Calculations on the reaction of CrO2Cl2 with Si2H6 to form CrO2(SiH3)Cl and SiH3Cl in the gas phase with ωB97X-D3(BJ) (remark: a species has a lower, rearranged form) yield a r(Cr–Si) for the bond formed in the first product of 2.39 angstrom, a BO_Mayer(Cr–Si) of the new bond in product 1 of 0.80 and a net atomic charge of Cr in the first product by Hirshfeld partitioning of 0.60 e.